DFT results

compound, system, method, remark, defect effective U parameter centered on charge state +1 [eV], defect effective U parameter centered on charge state 0 [eV]
V_Si near the interface of SiO₂ on strain-relaxed Si₀.₅Ge₀.₅(001), "1.8 Å into the Si0.5Ge0.5 from interface 2, at a site bonded to 1 Ge + 1 O + 2 Si", r2SCAN, one site in one model; the defect moves or rebonds away from this site; includes a wider rearrangement of the stack; not converged with the cell's size; the same calculation in HSE06 missed its lab check, 0.21, 0.28